Simulation summary

We ran DFT-LDA on Ga₆TiW (C2/m) (remark: doubtful: it includes the strain energy of another functional's geometry) and found that its energy of formation is -0.19 eV/atom.
We ran SevenNet-l3i5+D3(BJ) (machine-learned potential) on Janus SSeSn (P3m1) and found that its bulk modulus is 32 GPa.